Relaxed structures from a DFT study of Au on Si's site near the interface of pseudomorphic Si0.75Ge0.25 on Si(001)

They can include metastable forms and reference structures, such as a clean host or a free molecule. Learned potentials proposed many of the starting structures, and made any amorphous part.

A periodic cell (AuGe60Si419, net moment 1 μB), relaxed in HSE06:
480
Lattice="12.174 12.174 0 -12.174 12.174 0 0 0 32.9198" pbc="T T T"
Si -0.611 1.854 0.691
Ge -1.831 5.474 0.713
Si 1.829 6.682 0.707
Si -6.706 7.927 0.704
Si 5.468 7.925 0.703
Ge -3.054 9.136 0.712
Ge 9.118 9.133 0.71
Ge 0.629 10.307 0.689
Si -7.904 11.564 0.714
Si 4.269 11.565 0.713
Si -4.261 12.773 0.684
Si 7.914 12.772 0.684
Si -0.612 14.029 0.69
Si -9.136 15.204 0.71
Si 3.037 15.205 0.709
Si -5.496 16.461 0.686
Si 6.679 16.463 0.687
Ge -1.833 17.648 0.711
Si 1.829 18.857 0.706
Ge 0.629 22.48 0.688
Ge 0.013 0.025 2.087
Si -1.204 3.632 2.105
Si 2.406 4.849 2.059
Si -6.067 6.112 2.053
Si 6.106 6.11 2.052
Si -2.422 7.311 2.119
Si 1.232 8.478 2.107
Si -7.317 9.739 2.087
Si 4.856 9.739 2.085
Si -3.704 10.981 2.087
Si 8.469 10.979 2.085
Ge 0.013 12.2 2.086
Si -8.513 13.389 2.079
Si 3.659 13.39 2.078
Ge -4.864 14.618 2.081
Ge 7.31 14.618 2.081
Si -1.206 15.808 2.104
Si 2.406 17.024 2.058
Si -2.423 19.484 2.119
Si 1.232 20.652 2.107
Ge 4.249 5.498 3.437
Si -4.262 6.715 3.437
Ge 4.249 17.674 3.437
Si -4.263 18.886 3.436
Si -3.01 3.031 3.477
Si 0.603 4.277 3.46
Si -0.592 7.896 3.477
Si -9.134 9.138 3.466
Si 3.04 9.138 3.466
Si -5.504 10.356 3.462
Si 6.668 10.355 3.46
Ge -1.869 11.572 3.498
Ge 10.304 11.57 3.497
Si -10.308 12.785 3.467
Si 1.865 12.787 3.467
Si -6.704 13.971 3.462
Si 5.469 13.972 3.461
Si -3.01 15.206 3.477
Si 0.602 16.453 3.458
Si -0.593 20.069 3.476
Si 3.611 7.322 4.84
Si -4.877 8.522 4.791
Si 7.296 8.519 4.788
Si -1.198 9.712 4.829
Si -9.705 10.977 4.824
Si 2.469 10.978 4.824
Si -6.084 12.18 4.841
Si 6.088 12.179 4.839
Si 3.611 19.497 4.841
Si -1.199 21.884 4.829
Ge 1.211 2.436 4.87
Ge -3.64 4.883 4.854
Si 0.006 6.08 4.856
Si -2.454 13.423 4.897
Si 9.719 13.421 4.896
Ge 1.208 14.613 4.869
Ge -7.303 15.801 4.879
Ge 4.869 15.803 4.877
Ge -3.64 17.056 4.855
Si 0.006 18.254 4.857
Si 1.824 6.686 6.225
Ge -6.693 7.889 6.207
Ge 5.481 7.886 6.206
Ge -3.037 9.087 6.207
Ge 0.621 10.375 6.226
Si -7.911 11.621 6.202
Si 4.262 11.621 6.202
Si -4.287 12.822 6.227
Si 7.885 12.819 6.224
Si 1.823 18.861 6.226
Ge -3.038 21.255 6.204
Ge 0.621 22.546 6.224
Si -0.639 1.828 6.272
Si 3.032 3.052 6.287
Si -1.789 5.47 6.253
Si -0.641 14.006 6.275
Si 3.027 15.23 6.285
Si -5.464 16.429 6.268
Si 6.708 16.431 6.264
Si -1.789 17.642 6.255
Si 0.002 0.033 7.646
Si -1.212 3.655 7.637
Si 2.432 4.883 7.624
Si -2.451 7.252 7.621
Si 1.21 8.503 7.583
Ge -7.29 9.793 7.603
Ge 4.884 9.79 7.601
Ge -3.629 10.987 7.622
Ge 8.541 10.98 7.615
Si 0 12.211 7.648
Si -8.515 13.403 7.623
Si 3.652 13.407 7.618
Si -4.867 14.619 7.627
Si 7.302 14.619 7.621
Si -1.214 15.831 7.645
Si 2.428 17.058 7.626
Si -6.09 18.229 7.629
Si 6.08 18.23 7.627
Si -2.45 19.424 7.623
Si 1.21 20.676 7.584
Si 0.617 4.272 8.999
Si 4.264 5.448 8.99
Si -4.27 6.654 8.977
Ge -0.618 7.923 9.006
Ge 3.007 9.149 9.003
Si -5.46 10.364 9.007
Si 6.713 10.359 9.006
Si -1.792 11.592 9.037
Si 10.379 11.579 9.027
Si -10.338 12.81 8.992
Si 1.833 12.815 8.994
Si -6.695 14.034 8.985
Si 5.469 14.04 8.976
Si -3.045 15.213 9.005
Si 9.129 15.208 8.991
Si 0.615 16.449 9.007
Si 4.26 17.625 8.991
Si -4.267 18.824 8.981
Ge -0.617 20.095 9.008
Ge 3.006 21.325 9.005
Si -3.682 4.846 10.347
Si 1.257 2.461 10.357
Si 0.032 6.081 10.383
Ge 3.663 7.273 10.411
Ge -4.859 8.509 10.382
Ge 7.322 8.506 10.384
Si -1.22 9.772 10.416
Si -9.797 10.994 10.379
Si 2.373 10.995 10.374
Ge -6.053 12.209 10.386
Ge 6.107 12.212 10.367
Si -2.433 13.406 10.387
Si 9.732 13.393 10.364
Si 1.257 14.639 10.366
Si -7.304 15.825 10.385
Si 4.864 15.828 10.385
Si -3.685 17.023 10.366
Si 0.029 18.257 10.393
Ge 3.659 19.449 10.414
Si -1.218 21.942 10.417
Ge -0.581 1.802 11.742
Ge -1.849 5.513 11.731
Si 6.694 16.435 11.742
Ge -1.85 17.696 11.75
Si 3.047 3.063 11.759
Si 1.812 6.679 11.795
Si -6.676 7.881 11.803
Si 5.503 7.876 11.801
Si -3.035 9.169 11.783
Si 9.143 9.167 11.789
Si 0.607 10.353 11.773
Ge -7.952 11.585 11.771
Ge 4.217 11.586 11.763
Si -4.216 12.814 11.797
Si 7.94 12.817 11.77
Ge -0.572 14 11.773
Si 3.044 15.241 11.769
Si -5.485 16.435 11.76
Si 1.81 18.856 11.803
Si 0.609 22.522 11.777
Si -6.059 6.065 13.146
Si -2.467 7.343 13.135
Si 1.241 8.533 13.123
Si 8.505 10.989 13.131
Si -4.846 14.638 13.137
Si 7.321 14.637 13.119
Si 1.242 20.706 13.136
Ge -1.215 3.664 13.175
Si 2.451 4.871 13.151
Ge -7.301 9.717 13.199
Ge 4.875 9.718 13.184
Si -3.642 10.979 13.159
Si 0.013 12.145 13.171
Si -8.565 13.425 13.15
Si 3.609 13.424 13.151
Ge -1.197 15.874 13.22
Si 2.455 17.055 13.165
Si -6.075 18.24 13.166
Si -2.466 19.523 13.162
Si 0.007 24.316 13.164
Si -3.086 3.086 14.532
Si 0.652 4.261 14.523
Si 4.265 5.481 14.531
Si -4.255 6.706 14.519
Ge -0.615 7.952 14.511
Si 6.727 10.364 14.548
Si -1.819 11.564 14.524
Si 10.316 11.588 14.483
Si -10.347 12.747 14.521
Si 1.828 12.759 14.525
Ge -6.697 14.006 14.532
Ge 5.481 14.005 14.524
Si 4.295 17.642 14.514
Si -4.265 18.884 14.537
Ge -0.61 20.148 14.541
Si 3.016 9.111 14.555
Si -5.439 10.364 14.556
Si -3.076 15.263 14.554
Si 0.676 16.49 14.587
Si 3.011 21.284 14.576
Ge 1.228 2.419 15.919
Si -3.659 4.897 15.905
Ge 0.019 6.076 15.929
Si 3.652 7.296 15.908
Si -4.827 8.529 15.892
Si 7.299 8.529 15.905
Si -1.217 9.78 15.925
Si -9.787 10.937 15.925
Si 2.433 10.949 15.905
Si -6.102 12.148 15.932
Si 6.084 12.153 15.924
Ge -2.458 13.402 15.918
Ge 9.706 13.411 15.904
Ge 1.235 14.605 15.935
Si -7.297 15.859 15.927
Si 4.884 15.853 15.924
Si -3.645 17.081 15.924
Si 3.722 19.465 15.89
Si -1.289 21.996 15.891
Ge 0.074 18.343 16.038
Si 0.493 22.608 17.246
Si -0.64 1.873 17.308
Si -1.854 5.485 17.293
Si 1.862 6.7 17.311
Si -6.638 7.909 17.253
Si 5.475 7.914 17.266
Si -3.028 9.142 17.279
Si 9.108 9.142 17.276
Si 0.613 10.363 17.281
Si -7.943 11.538 17.273
Si 4.257 11.543 17.273
Si -4.302 12.771 17.308
Si 7.875 12.773 17.304
Si -0.618 14.009 17.324
Si -9.096 15.223 17.301
Si 3.102 15.196 17.305
Si 6.708 16.445 17.279
Si -5.47 16.454 17.284
Si -1.834 17.666 17.324
Si 2.045 18.856 17.386
Si -0.047 0.047 18.639
Si -6.067 6.088 18.644
Si 6.068 6.091 18.644
Si -2.431 7.318 18.645
Si 1.223 8.532 18.645
Si -7.268 9.717 18.617
Si 4.864 9.727 18.642
Si -3.648 10.954 18.649
Si -8.518 13.375 18.64
Si -4.878 14.617 18.647
Si 7.298 14.613 18.647
Au 1.184 20.745 18.605
Si -1.242 3.681 18.662
Si 2.437 4.862 18.661
Si 8.5 10.953 18.654
Si 0.005 12.176 18.658
Si 3.674 13.363 18.652
Si -1.222 15.836 18.67
Si 2.494 16.991 18.692
Si -2.477 19.496 18.655
Si 0.604 4.251 20.009
Si 4.255 5.475 20.017
Si -4.25 6.698 20.01
Si -0.6 7.908 20.004
Si 3.042 9.134 20.011
Si -5.464 10.337 20.008
Si 6.682 10.336 20.013
Si -1.822 11.56 20.011
Si 10.324 11.572 20.009
Si -10.359 12.755 19.979
Si 1.832 12.789 20.011
Si -6.7 13.993 20.006
Si 5.489 13.982 20.017
Si -3.052 15.214 20.015
Si 9.118 15.217 20.017
Si 0.613 16.452 20.014
Si 4.314 17.613 20.035
Si -4.293 18.87 20.013
Si -0.691 20.125 20.029
Si 3.138 21.16 19.962
Si -9.774 10.866 21.275
Si -0.008 18.293 21.35
Si 1.215 2.409 21.356
Si -3.654 4.869 21.374
Si 0.003 6.08 21.369
Si 3.645 7.304 21.372
Si -4.865 8.514 21.373
Si 7.286 8.517 21.379
Si -1.214 9.732 21.368
Si 2.436 10.96 21.372
Si -6.094 12.16 21.358
Si 6.089 12.16 21.377
Si -2.442 13.384 21.369
Si 9.725 13.391 21.375
Si 1.215 14.616 21.369
Si -7.307 15.819 21.369
Si 4.893 15.794 21.392
Si -3.659 17.045 21.367
Si 3.696 19.421 21.4
Si -1.269 21.928 21.387
Si -0.611 1.816 22.723
Si -1.823 5.471 22.729
Si 1.823 6.69 22.732
Si 5.465 7.909 22.737
Si -3.038 9.123 22.731
Si 0.609 10.345 22.729
Si -7.941 11.516 22.675
Si 4.258 11.564 22.735
Si -4.269 12.769 22.727
Si 7.909 12.774 22.741
Si -0.613 13.997 22.727
Si -9.139 15.204 22.719
Si 3.042 15.214 22.733
Si -5.481 16.428 22.729
Si 6.709 16.422 22.747
Si -1.826 17.652 22.722
Si 1.822 18.866 22.721
Si 0.598 22.5 22.704
Si -6.668 7.894 22.753
Si 9.097 9.133 22.752
Si -1.216 3.643 24.087
Si 2.431 4.858 24.084
Si 6.082 6.08 24.089
Si -2.433 7.295 24.091
Si 1.214 8.518 24.091
Si -7.311 9.728 24.078
Si 4.863 9.737 24.095
Si -3.654 10.949 24.089
Si 8.506 10.956 24.111
Si -0.004 12.171 24.088
Si -8.538 13.357 24.053
Si 3.648 13.389 24.093
Si -4.875 14.598 24.084
Si 7.309 14.597 24.103
Si -1.224 15.823 24.086
Si 2.428 17.041 24.086
Si 6.098 18.242 24.109
Si -2.439 19.473 24.086
Si 1.214 20.69 24.081
Si 0.001 24.333 24.073
Si 0.607 4.256 25.448
Si 4.256 5.468 25.445
Si -5.485 10.34 25.442
Si -1.829 11.562 25.45
Si 10.351 11.556 25.447
Si -10.353 12.773 25.438
Si -6.709 13.975 25.425
Si -3.05 15.208 25.446
Si 0.603 16.431 25.448
Si 4.255 17.647 25.45
Si -4.264 18.862 25.448
Si -0.612 20.081 25.445
Si 3.038 21.3 25.442
Si -4.251 6.683 25.46
Si -0.611 7.908 25.451
Si 3.038 9.128 25.451
Si 6.682 10.346 25.463
Si 1.821 12.78 25.451
Si 5.474 13.996 25.454
Si 9.137 15.206 25.455
Si 1.217 2.428 26.803
Si -3.649 4.855 26.817
Si -0.002 6.081 26.811
Si 3.649 7.297 26.803
Si -4.872 8.515 26.805
Si 7.303 8.514 26.809
Si -1.22 9.736 26.81
Si -9.741 10.953 26.802
Si 2.431 10.955 26.81
Si -6.094 12.165 26.802
Si 6.077 12.172 26.818
Si -2.438 13.387 26.812
Si 9.745 13.382 26.813
Si 1.214 14.608 26.81
Si -7.312 15.806 26.792
Si 4.865 15.822 26.81
Si -3.659 17.033 26.807
Si -0.005 18.256 26.808
Si 3.647 19.475 26.803
Si -1.217 21.906 26.808
Si -0.604 1.823 28.172
Si -1.826 5.468 28.174
Si 1.826 6.693 28.167
Si -6.699 7.905 28.161
Si 5.475 7.903 28.162
Si -3.048 9.129 28.168
Si 9.128 9.128 28.168
Si 0.607 10.346 28.169
Si -7.918 11.561 28.167
Si 4.252 11.564 28.177
Si -4.27 12.777 28.165
Si 7.91 12.778 28.169
Si -0.611 14 28.172
Si -9.131 15.211 28.164
Si 3.041 15.215 28.171
Si -5.489 16.419 28.16
Si 6.691 16.427 28.171
Si -1.833 17.643 28.166
Si 1.823 18.868 28.166
Si 0.61 22.518 28.165
Si -1.215 3.647 29.539
Si 2.436 4.867 29.524
Si 6.074 6.074 29.52
Si -2.442 7.298 29.523
Si 1.22 8.521 29.527
Si -7.304 9.731 29.519
Si 4.87 9.729 29.521
Si -3.657 10.956 29.529
Si 8.52 10.955 29.53
Si -12.168 12.17 29.527
Si 0.002 12.173 29.527
Si -8.523 13.39 29.53
Si 3.648 13.393 29.536
Si -4.879 14.6 29.529
Si 7.299 14.601 29.532
Si -1.22 15.824 29.536
Si 2.434 17.045 29.526
Si 6.077 18.254 29.525
Si -2.443 19.47 29.522
Si 1.22 20.695 29.527
Si 0.618 4.261 30.891
Si 4.254 5.475 30.895
Si -4.273 6.694 30.881
Si -0.612 7.906 30.875
Si -9.121 9.122 30.886
Si 3.052 9.122 30.887
Si -5.486 10.347 30.885
Si 6.689 10.346 30.885
Si -1.826 11.572 30.883
Si 10.351 11.571 30.883
Si -10.346 12.78 30.892
Si 1.824 12.782 30.895
Si -6.702 13.998 30.899
Si 5.473 13.999 30.901
Si -3.053 15.21 30.888
Si 9.124 15.21 30.891
Si 0.614 16.437 30.889
Si 4.254 17.652 30.896
Si -4.276 18.864 30.876
Si -0.613 20.079 30.874
Si -3.68 4.865 32.235
Si 0.019 6.095 32.242
Si -4.901 8.514 32.239
Si 7.272 8.511 32.236
Si -1.222 9.734 32.216
Si -9.699 10.958 32.238
Si 2.474 10.959 32.238
Si -3.682 17.038 32.233
Si 0.018 18.271 32.242
Si -1.222 21.906 32.216
Si 1.221 2.434 32.253
Si 3.648 7.301 32.264
Si -6.089 12.169 32.256
Si 6.085 12.168 32.256
Si -2.433 13.391 32.256
Si 9.743 13.39 32.257
Si 1.218 14.611 32.253
Si -7.319 15.825 32.261
Si 4.856 15.826 32.262
Si 3.649 19.477 32.264

A periodic cell (AuGe60Si419, charge -1), relaxed in HSE06:
480
Lattice="12.174 12.174 0 -12.174 12.174 0 0 0 32.9198" pbc="T T T"
Si -0.61 1.854 0.691
Ge -1.83 5.475 0.714
Si 1.83 6.683 0.708
Si -6.705 7.926 0.704
Si 5.467 7.927 0.704
Ge -3.054 9.135 0.713
Ge 9.118 9.135 0.711
Ge 0.629 10.307 0.69
Si -7.904 11.564 0.714
Si 4.268 11.565 0.714
Si -4.26 12.773 0.685
Si 7.914 12.773 0.685
Si -0.614 14.03 0.692
Si -9.135 15.203 0.711
Si 3.036 15.206 0.71
Si -5.496 16.462 0.687
Si 6.679 16.463 0.688
Ge -1.833 17.65 0.712
Si 1.829 18.858 0.706
Ge 0.63 22.481 0.688
Ge 0.014 0.025 2.087
Si -1.204 3.632 2.104
Si 2.406 4.849 2.058
Si -6.067 6.111 2.053
Si 6.106 6.111 2.052
Si -2.422 7.31 2.12
Si 1.231 8.478 2.107
Si -7.317 9.738 2.086
Si 4.856 9.739 2.086
Si -3.704 10.98 2.086
Si 8.47 10.98 2.086
Ge 0.012 12.2 2.086
Si -8.512 13.388 2.079
Si 3.658 13.39 2.078
Ge -4.864 14.618 2.081
Ge 7.31 14.618 2.08
Si -1.207 15.809 2.104
Si 2.405 17.025 2.058
Si -2.423 19.485 2.119
Si 1.231 20.652 2.107
Ge 4.249 5.497 3.437
Si -4.262 6.713 3.435
Ge 4.248 17.673 3.436
Si -4.264 18.886 3.435
Si -3.009 3.03 3.476
Si 0.604 4.276 3.459
Si -0.591 7.895 3.476
Si -9.134 9.137 3.465
Si 3.039 9.137 3.465
Si -5.504 10.354 3.461
Si 6.668 10.354 3.459
Ge -1.869 11.57 3.498
Ge 10.305 11.569 3.497
Si -10.306 12.784 3.466
Si 1.864 12.786 3.466
Si -6.704 13.97 3.461
Si 5.468 13.971 3.46
Si -3.011 15.205 3.477
Si 0.6 16.452 3.458
Si -0.593 20.068 3.476
Si 3.611 7.321 4.839
Si -4.877 8.519 4.789
Si 7.295 8.518 4.787
Si -1.198 9.71 4.828
Si -9.705 10.976 4.824
Si 2.467 10.976 4.822
Si -6.084 12.178 4.839
Si 6.087 12.178 4.837
Si 3.611 19.496 4.841
Si -1.2 21.883 4.828
Ge 1.213 2.435 4.867
Ge -3.639 4.881 4.852
Si 0.008 6.079 4.855
Si -2.455 13.421 4.895
Si 9.72 13.42 4.894
Ge 1.206 14.612 4.867
Ge -7.303 15.801 4.877
Ge 4.868 15.801 4.876
Ge -3.64 17.056 4.853
Si 0.005 18.253 4.856
Si 1.824 6.685 6.225
Ge -6.692 7.887 6.206
Ge 5.48 7.886 6.204
Ge -3.036 9.083 6.204
Ge 0.621 10.371 6.224
Si -7.911 11.62 6.201
Si 4.26 11.619 6.199
Si -4.287 12.819 6.224
Si 7.885 12.817 6.221
Si 1.822 18.859 6.224
Ge -3.04 21.253 6.203
Ge 0.621 22.544 6.223
Si -0.637 1.826 6.268
Si 3.032 3.052 6.287
Si -1.787 5.467 6.25
Si -0.642 14.002 6.273
Si 3.025 15.228 6.282
Si -5.465 16.429 6.264
Si 6.708 16.429 6.261
Si -1.79 17.64 6.253
Si 0.001 0.032 7.643
Si -1.208 3.652 7.632
Si 2.433 4.882 7.624
Si -2.448 7.25 7.618
Si 1.21 8.5 7.584
Ge -7.289 9.792 7.601
Ge 4.88 9.789 7.598
Ge -3.63 10.982 7.616
Ge 8.539 10.978 7.613
Si -0.001 12.206 7.646
Si -8.515 13.402 7.621
Si 3.649 13.404 7.612
Si -4.868 14.617 7.621
Si 7.303 14.616 7.616
Si -1.216 15.827 7.642
Si 2.428 17.055 7.623
Si -6.093 18.228 7.625
Si 6.082 18.228 7.625
Si -2.452 19.421 7.621
Si 1.21 20.674 7.583
Si 0.618 4.271 8.999
Si 4.265 5.448 8.99
Si -4.266 6.65 8.972
Ge -0.618 7.92 9.007
Ge 3.006 9.146 9.005
Si -5.458 10.363 9.004
Si 6.709 10.357 9.002
Si -1.795 11.584 9.033
Si 10.377 11.577 9.023
Si -10.338 12.809 8.989
Si 1.832 12.808 8.99
Si -6.694 14.035 8.981
Si 5.467 14.037 8.967
Si -3.048 15.206 9
Si 9.134 15.203 8.983
Si 0.614 16.443 9.002
Si 4.262 17.622 8.987
Si -4.271 18.82 8.977
Ge -0.619 20.091 9.005
Ge 3.007 21.322 9.002
Si -3.672 4.84 10.338
Si 1.257 2.46 10.355
Si 0.032 6.078 10.386
Ge 3.662 7.269 10.414
Ge -4.853 8.507 10.375
Ge 7.315 8.502 10.377
Si -1.22 9.768 10.418
Si -9.796 10.994 10.374
Si 2.373 10.991 10.376
Ge -6.049 12.212 10.381
Ge 6.1 12.211 10.361
Si -2.437 13.396 10.379
Si 9.731 13.39 10.361
Si 1.255 14.631 10.359
Si -7.304 15.825 10.383
Si 4.867 15.823 10.378
Si -3.69 17.015 10.359
Si 0.027 18.25 10.387
Ge 3.661 19.445 10.408
Si -1.221 21.94 10.411
Ge -0.582 1.801 11.738
Ge -1.85 5.511 11.735
Si 6.707 16.425 11.727
Ge -1.856 17.684 11.738
Si 3.048 3.062 11.757
Si 1.811 6.674 11.8
Si -6.669 7.877 11.791
Si 5.502 7.872 11.803
Si -3.036 9.168 11.785
Si 9.136 9.164 11.778
Si 0.607 10.349 11.776
Ge -7.948 11.589 11.759
Ge 4.217 11.582 11.765
Si -4.216 12.813 11.8
Si 7.931 12.816 11.761
Ge -0.577 13.986 11.76
Si 3.045 15.233 11.757
Si -5.487 16.429 11.763
Si 1.81 18.849 11.792
Si 0.608 22.52 11.767
Si -6.042 6.053 13.123
Si -2.471 7.342 13.141
Si 1.241 8.529 13.128
Si 8.493 10.989 13.114
Si -8.565 13.425 13.145
Si -4.848 14.634 13.148
Si 7.322 14.632 13.12
Si 2.454 17.042 13.147
Si -2.475 19.514 13.142
Si 1.24 20.701 13.12
Ge -1.216 3.659 13.177
Si 2.449 4.864 13.155
Ge -7.291 9.72 13.177
Ge 4.877 9.714 13.188
Si -3.643 10.978 13.163
Si 0.013 12.142 13.172
Si 3.61 13.422 13.15
Ge -1.205 15.853 13.2
Si -6.075 18.235 13.169
Si 0.007 24.314 13.155
Si 0.651 4.25 14.529
Si 4.265 5.475 14.535
Si -4.26 6.706 14.524
Ge -0.616 7.949 14.516
Si -1.819 11.565 14.527
Si 10.304 11.589 14.457
Si -10.342 12.738 14.511
Si 1.828 12.762 14.528
Ge -6.701 13.996 14.541
Ge 5.48 14.005 14.527
Si 9.089 15.253 14.537
Si 4.314 17.626 14.472
Si -4.264 18.881 14.536
Ge -0.622 20.132 14.51
Si 3.026 21.282 14.54
Si 3.016 9.108 14.559
Si -5.442 10.361 14.557
Si 6.731 10.36 14.552
Si -3.074 15.267 14.559
Si 0.662 16.475 14.552
Si 3.75 19.447 15.817
Si -1.31 21.99 15.841
Ge 1.229 2.402 15.921
Si -3.662 4.893 15.906
Ge 0.019 6.069 15.932
Si 3.654 7.293 15.912
Si -4.843 8.527 15.904
Si 7.309 8.526 15.911
Si -1.221 9.78 15.929
Si -9.797 10.918 15.897
Si 2.433 10.95 15.906
Si -6.119 12.131 15.946
Si 6.086 12.152 15.924
Ge -2.462 13.402 15.924
Ge 9.713 13.4 15.904
Ge 1.235 14.613 15.93
Si -7.295 15.855 15.933
Si 4.878 15.857 15.918
Si -3.629 17.092 15.935
Ge 0.089 18.321 15.981
Si 0.495 22.483 17.175
Si -0.621 1.812 17.322
Si -1.85 5.465 17.297
Si 1.863 6.696 17.313
Si -6.668 7.911 17.254
Si 5.478 7.917 17.268
Si -3.034 9.135 17.281
Si 9.126 9.138 17.277
Si 0.611 10.366 17.283
Si -7.968 11.505 17.282
Si 4.253 11.559 17.275
Si -4.309 12.764 17.31
Si 7.879 12.77 17.306
Si -0.618 14.021 17.325
Si -9.095 15.211 17.306
Si 3.084 15.249 17.312
Si 6.701 16.448 17.279
Si -5.463 16.458 17.285
Si -1.807 17.696 17.323
Si 2.033 18.966 17.264
Si -6.078 6.094 18.642
Si 6.09 6.101 18.65
Si -2.432 7.307 18.644
Si 1.223 8.532 18.644
Si 4.865 9.736 18.64
Si -8.525 13.356 18.643
Si 3.664 13.394 18.643
Si -4.878 14.616 18.649
Si 7.297 14.614 18.644
Si 2.47 17.102 18.643
Au 1.191 20.723 18.64
Si -0.02 24.285 18.614
Si -1.23 3.647 18.657
Si 2.444 4.856 18.662
Si -7.352 9.678 18.659
Si -3.668 10.943 18.657
Si 8.508 10.949 18.654
Si -0.002 12.183 18.657
Si -1.215 15.857 18.668
Si -2.394 19.534 18.687
Si 0.609 4.24 20.009
Si 4.267 5.478 20.014
Si -4.257 6.7 20.008
Si -0.602 7.906 20.003
Si 3.042 9.14 20.01
Si -5.505 10.324 20.001
Si 6.686 10.338 20.013
Si -1.833 11.561 20.008
Si 10.336 11.558 20.014
Si -10.362 12.716 19.983
Si 1.828 12.806 20.007
Si -6.704 13.987 20.005
Si 5.484 13.99 20.015
Si -3.047 15.224 20.011
Si 9.12 15.215 20.016
Si 0.622 16.504 20.002
Si 4.291 17.64 20.029
Si -4.25 18.888 20.004
Si -0.624 20.212 20.11
Si 3.062 21.129 20.07
Si 1.216 2.388 21.347
Si -9.756 10.867 21.334
Si -3.656 4.871 21.369
Si 0.002 6.074 21.364
Si 3.645 7.306 21.369
Si -4.87 8.517 21.376
Si 7.291 8.52 21.381
Si -1.215 9.734 21.366
Si 2.435 10.972 21.366
Si -6.099 12.156 21.363
Si 6.088 12.166 21.372
Si -2.441 13.391 21.366
Si 9.73 13.386 21.367
Si 1.216 14.65 21.352
Si -7.306 15.817 21.367
Si 4.881 15.812 21.378
Si -3.651 17.055 21.368
Si -0.011 18.322 21.375
Si 3.72 19.418 21.46
Si -1.3 21.95 21.457
Si -0.611 1.815 22.724
Si -1.826 5.473 22.727
Si 1.821 6.691 22.727
Si 5.466 7.911 22.734
Si -3.04 9.127 22.728
Si 0.609 10.351 22.724
Si -7.937 11.536 22.707
Si 4.259 11.569 22.732
Si -4.269 12.772 22.723
Si 7.91 12.776 22.737
Si -0.608 14.012 22.717
Si -9.14 15.199 22.715
Si 3.041 15.223 22.73
Si -5.478 16.432 22.725
Si 6.702 16.429 22.74
Si -1.822 17.655 22.733
Si 1.827 18.862 22.749
Si 0.594 22.517 22.737
Si -6.648 7.89 22.786
Si 9.071 9.147 22.791
Si -1.217 3.644 24.085
Si 2.43 4.856 24.079
Si -6.06 6.065 24.128
Si 6.082 6.081 24.088
Si -2.433 7.298 24.089
Si 1.214 8.521 24.086
Si -7.304 9.735 24.093
Si 4.862 9.74 24.093
Si -3.653 10.953 24.088
Si 8.487 10.97 24.134
Si -0.002 12.182 24.08
Si 12.173 12.171 24.095
Si -8.529 13.372 24.074
Si 3.647 13.395 24.089
Si -4.873 14.601 24.083
Si 7.306 14.602 24.095
Si -1.226 15.825 24.093
Si 2.43 17.038 24.103
Si -2.445 19.475 24.098
Si 1.214 20.694 24.097
Si 0.607 4.258 25.447
Si 4.255 5.469 25.442
Si -0.61 7.912 25.449
Si 3.037 9.13 25.448
Si -1.826 11.568 25.446
Si 1.821 12.784 25.448
Si -6.703 13.989 25.437
Si -3.05 15.208 25.45
Si -4.239 6.681 25.473
Si -9.133 9.131 25.452
Si -5.479 10.346 25.451
Si 6.668 10.355 25.478
Si 10.344 11.564 25.459
Si -10.351 12.785 25.451
Si 5.474 14 25.451
Si 9.134 15.209 25.452
Si 0.602 16.428 25.456
Si 4.26 17.647 25.458
Si -4.267 18.862 25.455
Si -0.615 20.083 25.454
Si 1.218 2.437 26.811
Si -3.641 4.854 26.825
Si -0.001 6.084 26.809
Si 3.648 7.299 26.8
Si -4.867 8.517 26.81
Si 7.299 8.518 26.812
Si -1.219 9.74 26.806
Si -9.74 10.958 26.809
Si 2.429 10.958 26.808
Si -6.09 12.171 26.808
Si 6.067 12.181 26.827
Si -2.438 13.388 26.814
Si 9.74 13.389 26.82
Si 1.213 14.606 26.815
Si -7.309 15.816 26.8
Si 4.868 15.822 26.815
Si -3.661 17.033 26.811
Si -0.006 18.257 26.813
Si 3.65 19.478 26.809
Si -1.22 21.91 26.814
Si -0.606 1.828 28.176
Si 3.045 3.043 28.169
Si -1.82 5.468 28.178
Si 1.826 6.696 28.166
Si -6.695 7.907 28.164
Si 5.472 7.905 28.164
Si -3.044 9.132 28.17
Si 9.126 9.13 28.172
Si 0.607 10.348 28.167
Si -7.916 11.565 28.171
Si 4.244 11.569 28.182
Si -4.267 12.779 28.171
Si 7.905 12.782 28.173
Si -0.612 14 28.175
Si 3.042 15.216 28.174
Si -5.488 16.424 28.168
Si 6.694 16.427 28.174
Si -1.834 17.644 28.169
Si 1.824 18.87 28.168
Si 0.61 22.521 28.169
Si -1.212 3.649 29.545
Si 2.437 4.871 29.527
Si 6.074 6.079 29.525
Si -2.439 7.299 29.524
Si 1.22 8.523 29.526
Si -7.302 9.733 29.521
Si 4.867 9.732 29.521
Si -3.655 10.957 29.532
Si 8.517 10.958 29.532
Si -12.169 12.173 29.529
Si 0.001 12.173 29.529
Si -8.522 13.393 29.532
Si 3.644 13.396 29.542
Si -4.878 14.602 29.533
Si 7.298 14.603 29.538
Si -1.221 15.825 29.538
Si 2.435 17.046 29.528
Si 6.079 18.256 29.527
Si -2.444 19.472 29.524
Si 1.22 20.697 29.528
Si 0.62 4.262 30.895
Si 4.254 5.478 30.898
Si -4.271 6.695 30.881
Si -0.61 7.907 30.876
Si -9.12 9.123 30.887
Si 3.051 9.124 30.888
Si -5.485 10.347 30.887
Si 6.687 10.348 30.886
Si -1.825 11.572 30.886
Si 10.35 11.573 30.884
Si -10.346 12.782 30.893
Si 1.821 12.784 30.899
Si -6.701 13.999 30.902
Si 5.471 14 30.904
Si -3.053 15.212 30.892
Si 9.125 15.212 30.894
Si 0.614 16.438 30.891
Si 4.255 17.653 30.897
Si -4.276 18.868 30.88
Si -0.613 20.081 30.874
Si -3.68 4.866 32.236
Si 0.02 6.097 32.244
Si -4.9 8.514 32.24
Si 7.271 8.513 32.238
Si -1.222 9.734 32.218
Si -9.698 10.959 32.238
Si 2.473 10.959 32.239
Si -3.682 17.04 32.235
Si 0.018 18.272 32.243
Si -1.222 21.908 32.217
Si 1.222 2.435 32.255
Si 3.648 7.303 32.265
Si -6.088 12.169 32.257
Si 6.084 12.169 32.258
Si -2.433 13.392 32.258
Si 9.743 13.391 32.259
Si 1.216 14.613 32.256
Si -7.319 15.826 32.263
Si 4.855 15.828 32.264
Si 3.649 19.477 32.265
